{"compound": "gaseous MoOFCl", "system": "name: chlorofluorooxomolybdenum", "method": "B2GP-PLYP-D3(BJ)//ωB97X-D3(BJ)", "remark": "not checked against measurements", "vertical ionization potential [eV]": 9.57, "IP_ad [eV]": 9.23, "vertical electron affinity [eV]": 1.75, "EA_ad [eV]": 1.87, "VDE of the anion [eV]": 1.91}
{"compound": "antipolar orthorhombic Pbca HfO₂ with a strontium cation fraction of 3.12% and a compensating oxygen-vacancy concentration of 1.56% of O sites", "system": "clamped to the polar phase's (001) plane at -3% biaxial strain, in its own lowest orientation, one quasi-random Hf31SrO63 cell", "method": "r²SCAN", "remark": "not checked against measurements", "shortest cell edge in the pseudocubic setting [Å]": 4.884, "intermediate-length cell edge in the pseudocubic setting [Å]": 5.101, "longest pseudocubic lattice parameter [Å]": 5.296}